Simulation summary

Cu₂P (Fm3̄m, #225) | r2SCAN | bulk modulus 132 GPa
ZnFeSnF6 (C2) | r2SCAN+U | bulk modulus 59 GPa
Pr5Ru2O12 (C2/m) | r2SCAN | bulk modulus 152 GPa
C₁₇H₁₁NO (P1̄, #2) | r2SCAN+rVV10 | bulk modulus 13 GPa
Zr₂Ta₃Ru (P6₃/mmc, #194) | r2SCAN | bulk modulus 179 GPa
Lu₂CuO₄ (I4/mmm, #139) | r2SCAN | bulk modulus 172 GPa
ZnBeS₂ (P3m1, #156) | r2SCAN | bulk modulus 85 GPa
Cu₄GeP₁₀ (R3m, #160) | r2SCAN | bulk modulus 57 GPa
Ba2Ag(BO3)2 (C2/m) | r2SCAN | bulk modulus 68 GPa
orthorhombic perovskite barium hafnium sulfide | r2SCAN | bulk modulus 55 GPa
CsAgPSe3 (P21/c) | r2SCAN+rVV10 | bulk modulus 19 GPa
Fe2Co3 (I4/mmm) | r2SCAN | bulk modulus 202 GPa
Ce₂Zr₂O₇ (cerium zirconate) (Fd3̄m, #227) | r2SCAN+U | bulk modulus 170 GPa
C₆H₆CuIN₂O (P2₁/c, #14) | r2SCAN+rVV10 | bulk modulus 18 GPa
La₂RhN₃ (Immm, #71) | r2SCAN | bulk modulus 159 GPa
C₄H₆MnO₆ (P2₁2₁2₁, #19) | r2SCAN+U+rVV10 | bulk modulus 33 GPa